First-principles data

Pca2₁ Hf0.5Zr0.5O2 with 3.12% Ta on cation sites and 1.56% N on anion sites, fully relaxed, single Zr16Hf15TaO63N SQS
functional: LDA
remark: not checked against measurements
lattice constant a: 5.196 Å
lattice constant b: 4.992 Å
lattice constant c: 5.014 Å